We ran r2SCAN on Zn2AuRb in R-3m, rhombohedral and found that its computed bandgap is 0.00 eV.
When Ba2ZnP2 in Ibam is calculated with HSE06, the computed bandgap is 1.26 eV.